Relaxed structures from a DFT study of H2O2 adsorbed on Rh(111) precovered with 3.0 PF3 per nm²

They can include metastable forms and reference structures, such as a clean host or a free molecule. Learned potentials proposed many of the starting structures, and made any amorphous part.

A slab (F9H2O2P3Rh64), relaxed in rev-vdW-DF2 with the first 32 atoms held:
80
Lattice="10.7803 0 0 -5.3901 9.336 0 0 0 22.5" pbc="T T F"
Rh 0 1.556 6
Rh 2.695 1.556 6
Rh 5.39 1.556 6
Rh 8.085 1.556 6
Rh -1.347 3.89 6
Rh 1.347 3.89 6
Rh 4.043 3.89 6
Rh 6.738 3.89 6
Rh -2.695 6.224 6
Rh 0 6.224 6
Rh 2.695 6.224 6
Rh 5.39 6.224 6
Rh -4.043 8.558 6
Rh -1.348 8.558 6
Rh 1.348 8.558 6
Rh 4.043 8.558 6
Rh 1.347 0.778 8.2
Rh 4.043 0.778 8.2
Rh 6.738 0.778 8.2
Rh 9.433 0.778 8.2
Rh 0 3.112 8.2
Rh 2.695 3.112 8.2
Rh 5.39 3.112 8.2
Rh 8.085 3.112 8.2
Rh -1.347 5.446 8.2
Rh 1.347 5.446 8.2
Rh 4.043 5.446 8.2
Rh 6.738 5.446 8.2
Rh -2.695 7.78 8.2
Rh 0 7.78 8.2
Rh 2.695 7.78 8.2
Rh 5.39 7.78 8.2
Rh -0.001 0.005 10.375
Rh 2.681 0.003 10.378
Rh 5.38 0.006 10.378
Rh 8.084 0.006 10.374
Rh -1.345 2.343 10.372
Rh 1.344 2.336 10.359
Rh 4.034 2.342 10.376
Rh 6.732 2.339 10.355
Rh -0.007 4.665 10.378
Rh 2.69 4.666 10.379
Rh 5.385 4.67 10.38
Rh 8.079 4.67 10.383
Rh -1.355 7.002 10.357
Rh 1.343 7.006 10.382
Rh 4.041 7.003 10.358
Rh 6.734 7.006 10.38
Rh -0.009 1.565 12.526
Rh 2.683 1.561 12.525
Rh 5.386 1.556 12.525
Rh 8.069 1.559 12.514
Rh 1.34 3.894 12.528
Rh 6.731 3.89 12.527
Rh -2.7 6.233 12.527
Rh -0.011 6.236 12.522
Rh 2.683 6.235 12.522
Rh 5.374 6.231 12.523
Rh -1.35 8.56 12.522
Rh 4.026 8.562 12.522
Rh 1.343 8.558 12.592
Rh -1.355 3.894 12.707
Rh 4.037 3.892 12.706
Rh -4.053 8.563 12.707
H 5.115 0.067 14.777
P -1.376 3.862 14.842
P 4.048 3.9 14.842
P -4.131 8.561 14.841
O 1.471 8.585 14.795
H 2.107 9.314 14.986
O 0.269 9.051 15.534
F 0.276 0.211 15.592
F 3.393 2.697 15.627
F 8.704 2.661 15.6
F -0.012 3.835 15.634
F 5.425 3.928 15.614
F -2.063 5.036 15.638
F 3.343 5.073 15.625
F 6.241 7.243 15.607
F -2.833 8.896 15.671

A slab (F9H2O2P3Rh64), relaxed in rev-vdW-DF2 with the first 32 atoms held:
80
Lattice="10.7803 0 0 -5.3901 9.336 0 0 0 22.5" pbc="T T F"
Rh 0 1.556 6
Rh 2.695 1.556 6
Rh 5.39 1.556 6
Rh 8.085 1.556 6
Rh -1.347 3.89 6
Rh 1.347 3.89 6
Rh 4.043 3.89 6
Rh 6.738 3.89 6
Rh -2.695 6.224 6
Rh 0 6.224 6
Rh 2.695 6.224 6
Rh 5.39 6.224 6
Rh -4.043 8.558 6
Rh -1.348 8.558 6
Rh 1.348 8.558 6
Rh 4.043 8.558 6
Rh 1.347 0.778 8.2
Rh 4.043 0.778 8.2
Rh 6.738 0.778 8.2
Rh 9.433 0.778 8.2
Rh 0 3.112 8.2
Rh 2.695 3.112 8.2
Rh 5.39 3.112 8.2
Rh 8.085 3.112 8.2
Rh -1.347 5.446 8.2
Rh 1.347 5.446 8.2
Rh 4.043 5.446 8.2
Rh 6.738 5.446 8.2
Rh -2.695 7.78 8.2
Rh 0 7.78 8.2
Rh 2.695 7.78 8.2
Rh 5.39 7.78 8.2
Rh -0.002 0.004 10.376
Rh 5.379 0.011 10.375
Rh 8.086 0.01 10.361
Rh -1.354 2.346 10.384
Rh 1.348 2.333 10.356
Rh 4.04 2.325 10.374
Rh 6.726 2.331 10.379
Rh -0.013 4.665 10.372
Rh 2.688 4.67 10.374
Rh 5.396 4.673 10.359
Rh 8.081 4.666 10.379
Rh -4.045 7.01 10.373
Rh -1.352 7.01 10.354
Rh 1.341 7.002 10.377
Rh 4.032 7.001 10.379
Rh -2.708 9.333 10.379
Rh 8.086 1.549 12.527
Rh -0.007 1.565 12.525
Rh 2.671 1.571 12.527
Rh 1.351 3.885 12.517
Rh 4.035 3.898 12.518
Rh 6.716 3.906 12.523
Rh -2.7 6.236 12.522
Rh -0.014 6.243 12.516
Rh 5.384 6.216 12.517
Rh -1.347 8.551 12.522
Rh 1.348 8.555 12.519
Rh 4.021 8.569 12.523
Rh 2.691 6.227 12.595
Rh 5.384 1.558 12.708
Rh -1.352 3.902 12.707
Rh -4.052 8.562 12.706
P 5.343 1.542 14.842
P -1.338 4.029 14.838
H 2.92 4.349 14.778
O 2.624 6.257 14.802
P -4.077 8.51 14.843
H 1.668 6.276 15.045
O 3.076 5.027 15.493
F 5.689 0.214 15.625
F 0.824 0.44 15.647
F 3.999 1.884 15.606
F -0.114 4.73 15.576
F -2.483 4.806 15.595
F 5.837 7.429 15.593
F -2.724 8.277 15.625
F 6.287 2.512 15.652
F -1.359 2.713 15.703

A slab (F9H2O2P3Rh64), relaxed in rev-vdW-DF2 with the first 32 atoms held:
80
Lattice="10.7803 0 0 -5.3901 9.336 0 0 0 22.5" pbc="T T F"
Rh 0 1.556 6
Rh 2.695 1.556 6
Rh 5.39 1.556 6
Rh 8.085 1.556 6
Rh -1.347 3.89 6
Rh 1.347 3.89 6
Rh 4.043 3.89 6
Rh 6.738 3.89 6
Rh -2.695 6.224 6
Rh 0 6.224 6
Rh 2.695 6.224 6
Rh 5.39 6.224 6
Rh -4.043 8.558 6
Rh -1.348 8.558 6
Rh 1.348 8.558 6
Rh 4.043 8.558 6
Rh 1.347 0.778 8.2
Rh 4.043 0.778 8.2
Rh 6.738 0.778 8.2
Rh 9.433 0.778 8.2
Rh 0 3.112 8.2
Rh 2.695 3.112 8.2
Rh 5.39 3.112 8.2
Rh 8.085 3.112 8.2
Rh -1.347 5.446 8.2
Rh 1.347 5.446 8.2
Rh 4.043 5.446 8.2
Rh 6.738 5.446 8.2
Rh -2.695 7.78 8.2
Rh 0 7.78 8.2
Rh 2.695 7.78 8.2
Rh 5.39 7.78 8.2
Rh 8.079 0.003 10.381
Rh 10.774 0.003 10.382
Rh 1.34 2.336 10.357
Rh 4.039 2.332 10.375
Rh 6.736 2.335 10.356
Rh 9.429 2.338 10.38
Rh -2.696 4.674 10.376
Rh -0.012 4.671 10.378
Rh 2.689 4.672 10.383
Rh 5.388 4.673 10.377
Rh -4.042 7.013 10.377
Rh -1.352 7.004 10.36
Rh 1.34 7.01 10.379
Rh 4.036 7.008 10.357
Rh -2.702 9.332 10.373
Rh -0.005 9.332 10.373
Rh -0.006 1.566 12.527
Rh 2.687 1.569 12.519
Rh 5.38 1.568 12.517
Rh 8.068 1.564 12.524
Rh 1.345 3.894 12.522
Rh 6.722 3.894 12.526
Rh -2.705 6.232 12.529
Rh -0.013 6.229 12.524
Rh 2.691 6.226 12.525
Rh 5.374 6.227 12.52
Rh -1.355 8.562 12.526
Rh 4.036 8.557 12.527
Rh 4.032 3.893 12.59
Rh -1.357 3.894 12.706
Rh -4.049 8.566 12.706
Rh 1.339 8.562 12.707
O 3.962 3.776 14.795
P -1.374 3.884 14.842
H 5.553 4.865 14.781
P -4.032 8.63 14.841
P 1.308 8.596 14.842
H 4.265 2.857 14.991
O 4.973 4.574 15.537
F 0.45 0.336 15.604
F 6.003 0.464 15.599
F 8.744 2.676 15.611
F -0.009 3.916 15.63
F -2.097 5.052 15.622
F 0.605 7.425 15.631
F 2.667 8.608 15.641
F -2.68 8.941 15.601
F 6.339 7.35 15.666
